Computed values

orthorhombic Ti3TaNb2Mo3Al3 (Cmm2, orthorhombic)
functional: GAM
volume: 16 Å³ per atom

hexagonal Mg4IrAuSn2 (P-6m2, hexagonal)
functional: rVV10
energy of formation: -0.3 eV per atom

trigonal TiSiC2 (P3m1, trigonal)
functional: PET-MAD-S 1.6 (machine-learned potential)
remark: without LO-TO splitting
top optical phonon: 788 cm⁻¹

tetragonal BeCdGeO4 (I-4, tetragonal)
functional: HSE06
mean electron mass: 0.35 electron masses